First-principles data

N_O defect in amorphous InGaZnO4 with a low mass density of 5.24 g cm⁻³, mean over sites / r²SCAN (remark: a learned potential made the glass; not checked against measurements, and a related check on crystals missed; a single hole may be bound too weakly) / effective Hubbard correlation energy U of the defect 0.72 eV
gaseous (CF3)2C=CH2, name: hexafluoroisobutene / r2SCAN-D4//ωB97X-D3(BJ) (remark: not checked against measurements) / vertical detachment energy (VDE) of the anion 1.06 eV
a-SiO2 (4.1 OH/nm²), reaction O-H* + Hf(NMe2)4 → O-Hf(NMe2)3* + HNMe2 (Hf(NMe2)4 = tetrakis(dimethylamido)hafnium) at a full inhibitor layer of 1,3-diisopropylimidazol-2-ylidene (bound by IiPr + H* → C9H17N2*; 0.7 per nm²), 1.45 nm² cell, gas at 10 Pa / transition-state theory on r2SCAN+rVV10 (remark: not checked against measurements; from a constrained structure, not a true saddle; one patch of a glass that a learned potential made; the slab has a lower form; with estimated vibrations) / Arrhenius activation energy of the reaction from the adsorbed state at 250 °C 0.33 eV / log10 of the forward prefactor in s⁻¹ at 250 °C, with the adsorbed state as the initial state 13.1 / log k (base 10, k in s⁻¹) for the surface reaction from the adsorbed state at 250 °C 9.9 / log10(k_−1/s⁻¹) for the reverse step at 250 °C 2.7 / log10 of the reactive sticking coefficient at 250 °C 0.0
monoclinic HfO2 (space group No. 14), point defect Na(Hf), net spin 3 μB at charge +2 and 2 μB at charge +1 / HISS (remark: the spin is unsure; the same atoms are lower as another defect; from an extrapolated curve; such values missed their lab check) / E(q = +2, Req of q = +1) − E(q = +2, Req of q = +2) 1.35 eV / Huang–Rhys factor on the q = +2 potential energy surface, starting from the q = +1 structure 43